| Compound | Space group | Theory | Remark | Heat of formation [eV/atom] |
|---|---|---|---|---|
| CaGa2Sb2O7 | R32 | r2SCAN+D3(BJ) | doubtful: it includes the strain energy of another functional's geometry | -2.02 |
| CuIn4AlSe8 | P-42m | HSE06 | - | -0.69 |
| Ge3SSe2 | C2/c | PET-OMat-S (machine-learned potential) | - | -0.20 |
| Zr2TiRh3 | P4/mmm | r2SCAN+SOC | - | -0.80 |